Simulation summary

TiNb3B4 in No. 25 by r2SCAN meta-GGA -> electronic DOS in a window of about ±0.4 eV centered on the Fermi energy 0.272 states/eV per atom
Cs2TaBr6 in No. 225 by r2SCAN meta-GGA -> electronic DOS in a window of about ±0.4 eV centered on the Fermi energy 0.801 states/eV per atom
Y6As2PTe3 in No. 2, neutral phosphorus self-interstitial (P_i), 36-atom supercell by DFT (PBEsol) -> electronic DOS in a window of about ±0.4 eV centered on the Fermi energy 0.318 states/eV per atom
Y5Ru2Au in Fmmm by r2SCAN meta-GGA -> electronic DOS in a window of about ±0.4 eV centered on the Fermi energy 0.759 states/eV per atom
Mo2AsS2 in No. 2 by r2SCAN meta-GGA -> electronic DOS in a window of about ±0.4 eV centered on the Fermi energy 0.348 states/eV per atom
Ti2TaSn in P42/mmc, neutral Ta vacancy, 32-atom cell by DFT (PBEsol) -> electronic DOS in a window of about ±0.4 eV centered on the Fermi energy 1.330 states/eV per atom
Hf8Si in No. 139, vanadium dopant on a hafnium site (next to 10 Hf and 2 Si), 1 of 24 replaced by DFT (PBEsol) -> electronic DOS in a window of about ±0.4 eV centered on the Fermi energy 1.030 states/eV per atom
Ba2YbReO6 in No. 225, arsenic dopant on an oxygen site (AsO), 1 of 24 replaced by r2SCAN+SOC (remark: doubtful: the run may have ended in a false, metastable or unconverged electronic or spin state) -> electronic DOS in a window of about ±0.4 eV centered on the Fermi energy 1.101 states/eV per atom